PET-OMat-S (machine-learned potential) run on Li2Be2CTe in P4mm (remark: doubtful: it relaxed to a cell whose proportions differ from the given one's by over 8%) finished: E_form = -0.10 eV per atom
PBE+U run on LiPdFeF6 (lithium palladium iron fluoride) in P-31c finished: V/N = 12.1 Å³/atom